Simulation summary

| Compound | Symmetry | Theory | Result |
|---|---|---|---|
| Er₄Rh₇Sb₆ | #229 | r2SCAN | EPC constant λ 0.46; relative contribution of the three lowest phonon branches to λ 6 %; superconducting critical temperature Tc in the absence of 4f moments 0.63 K; anisotropic-gap critical temperature with the 4f electrons treated as non-magnetic 0.72 K; McMillan Tc neglecting 4f magnetic moments 0.71 K; superconducting transition temperature from the Allen–Dynes equation without 4f moments 0.72 K |
| CuGeSc | #189 | r2SCAN | EPC constant λ 0.11; relative contribution of the three lowest phonon branches to λ 17 %; Tc 0.00 K; Tc (anisotropic) 0.00 K; electronic specific heat coefficient γ including electron-phonon enhancement 1.2 mJ/(K² mol of formula units); total density of states at EF (spin up + spin down) 0.15 per eV per atom |